Computed values

When the removal of one surface atom as ZrF4(g) on rearranged form of bare monoclinic ZrO2(001), after replacing 2.8 O per nm² by 2 F each (1.07 nm² cell) is calculated with RPBE//r2SCAN+rVV10 (remark: not checked against measurements; an upper bound), the energy of removal at the most favourable site found, using surface ligands where any are needed is 3.47 eV. When the removal of one surface atom as SiH2(g) on Si0.5Ge0.5(100)-(2×1), with one H on each dimer atom, after adsorbing 6.5 O per nm² (1.23 nm² cell) is calculated with RPBE//r2SCAN+rVV10 (remark: not checked against measurements; a rebuilt layer, which a real surface needn't reach; an upper bound; one random arrangement of the alloy), the energy of removal at the most favourable site found, using surface ligands where any are needed is 3.91 eV. We ran rev-vdW-DF2//r2SCAN+rVV10 on the removal of one surface atom as IrO2(g) on initially bare Ir(100), after adsorbing 20.4 O per nm² (1.18 nm² cell) (remark: not checked against measurements; a rebuilt layer, which a real surface needn't reach; an upper bound; its electronic state is in doubt; r2SCAN+rVV10's magnetism here may be an artefact; this coverage is unstable against its neighbours, or a lower structure was missed) and found that its energy of removal at the most favourable site found, using surface ligands where any are needed is 4.89 eV. When the removal of one surface atom as GeCl4(g) on germanium (110), monolayer hydrogen-terminated (one H per top Ge atom), after 8.8 H per nm² are replaced by chlorine (cell area 1.36 nm²) is calculated with RPBE//r2SCAN+rVV10 (remark: not checked against measurements; an upper bound), the energy of removal at the most favourable site found, using surface ligands where any are needed is -0.87 eV. When the removal of one surface atom as CCl(g) on diamond(111), with one H on each top C atom, after replacing 13.7 H per nm² by Cl (cell area 0.88 nm²) is calculated with rev-vdW-DF2//r2SCAN+rVV10 (remark: not checked against measurements; an upper bound; its electronic state is in doubt; this coverage is unstable against its neighbours, or a lower structure was missed), the energy of removal at the most favourable site found, using surface ligands where any are needed is 5.69 eV. We ran HSE06//r2SCAN+rVV10 on the removal of one surface atom as AsO(g) on initially bare GaAs(110), after adsorbing 26.6 O per nm² (1.35 nm² cell) (remark: not checked against measurements; a rebuilt layer, which a real surface needn't reach; an upper bound) and found that its energy of removal at the most favourable site found, using surface ligands where any are needed is 4.40 eV. When the removal of one surface atom as Pd(g) on clean Pd(100) surface after uptake of 19.8 Cl atoms/nm² (cell area 1.21 nm²) is calculated with rev-vdW-DF2//r2SCAN+rVV10 (remark: not checked against measurements; a rebuilt layer, which a real surface needn't reach; an upper bound; its electronic state is in doubt; r2SCAN+rVV10's magnetism here may be an artefact), the energy of removal at the most favourable site found, using surface ligands where any are needed is 4.37 eV. We ran rev-vdW-DF2//r2SCAN+rVV10 on the removal of one surface atom as AlF3(g) on rearranged form of fluorinated α-Al2O3(1-102), with terminal F and bridging F, after replacing 1.6 O per nm² by 2 F each (cell area 1.22 nm²) (remark: not checked against measurements; a rebuilt layer, which a real surface needn't reach; an upper bound) and found that its energy of removal at the most favourable site found, using surface ligands where any are needed is 2.85 eV.